First-principles data

With PBE+U, we obtain for ScNi2F8 (space group I-42m) a mean atomic volume of 11.3 Å³ per atom.
With PBE, we obtain for tetragonal Zr3TiO8 (space group I-42m) ((001)-plane biaxial strain: +2%, cell clamped out of plane) an energy relative to the unstrained structure of 14.29 meV/atom and an average in-plane stress (σxx + σyy)/2 (tensile > 0) of 9.732 GPa.